First-principles data

TiGe2 on BAs(001) by r²SCAN => interfacial energy 1.03 J/m²